Calculations on W2ReS6 (space group P-6m2, hexagonal) with r2SCAN+D3(BJ) yield a volume of 18.5 Å³ per atom.
With SevenNet-0 (machine-learned potential), we obtain for Hf2Ti2Cd2AlGa (space group Pmm2, orthorhombic) a volume of 18.5 Å³ per atom.